DFT results

An O atom (neighbours Ga at 1.87 Å (which has 5 O), Ga at 1.89 Å (4 O), Zn at 2.00 Å (4 O), In at 2.24 Å (6 O)) in amorphous InGaZnO4 (cooled at 3 K/ps) (defect-free, quenched sample 8) was studied in LAK ΔSCF on r²SCAN geometries (remark: not checked against measurements; a learned potential made the glass), where its O 1s core-level shift (CLS) from the mean O binding energy in the pristine film equals 0.81 eV.